Simulation summary

SnIr₂Se₃ [P2₁, monoclinic]
functional: r2SCAN meta-GGA
D_calc: 10.68 g/cm^3
E_compound − E_competing phases: 73 meV atom⁻¹
cohesive energy per atom: 4.54 eV/atom
DOS(E_F): 0.12 per eV per atom

KAg₂Sn₂ [I4/mmm, tetragonal]
functional: DFT (PBEsol)
mean atomic volume: 26.1 A^3/atom

CaV₂O₆ [C2/m, monoclinic]
functional: r2SCAN+rVV10
magnetization M: 0.00 μB per atom

Na₂LiGaF₆ [R3, rhombohedral]
functional: r2SCAN meta-GGA
ion-clamped dielectric constant: 1.99
lowest optical phonon frequency ω_opt(Γ): 52 1/cm
highest phonon frequency at Γ with the non-analytical term correction: 582 1/cm
average frequency ω_avg of the polar lattice vibrations: 72 1/cm

Na₂Li₄Br₃Cl₃ [P3m1, trigonal]
functional: r2SCAN meta-GGA
remark: without LO-TO splitting
highest optical phonon frequency at Γ: 457 1/cm

KNbSeBr₄ [C2, monoclinic]
functional: r2SCAN+rVV10
ΔH_f: -1.24 eV/atom

PdBe4Zn [F-43m]
functional: DFT (PBEsol)
electrical resistivity at 300 K: 11.8 uOhm cm

CsCdNbTe₄ [I4̄, tetragonal]
functional: HSE06 hybrid DFT
computed E_g^dir: 1.90 eV

In₂Se₂S [Cc, monoclinic]
functional: DFT (PBEsol)
ΔH_f: -0.50 eV/atom

Ca(ClO₂)₂ [P1̄, triclinic]
functional: r2SCAN+rVV10
lowest optical phonon frequency ω_opt(Γ): 80 1/cm
highest phonon frequency at Γ with the non-analytical term correction: 893 1/cm

Sn₃(PO₄)F₃ [R3, rhombohedral]
functional: r2SCAN meta-GGA
D_calc: 4.41 g/cm^3
E_compound − E_competing phases: -9 meV atom⁻¹
cohesive energy per atom: 4.64 eV/atom

stibiotantalite (TaSbO₄)
functional: r2SCAN meta-GGA
ion-clamped dielectric constant: 5.33
lowest optical phonon frequency ω_opt(Γ): 41 1/cm
highest phonon frequency at Γ with the non-analytical term correction: 930 1/cm
average frequency ω_avg of the polar lattice vibrations: 63 1/cm